[DFT (PBE)] (001)-oriented MnP-type NiGe surface, 8.6 Å film: D(E) averaged from about 0.2 eV below to about 0.2 eV above EF = 0.489 states/eV per atom
[DFT (PBE)] (111)-oriented antifluorite Rh2P surface, 19.0 Å film (remark: doubtful: it includes the strain energy of another functional's geometry): γ_surf = 1.48 J/m2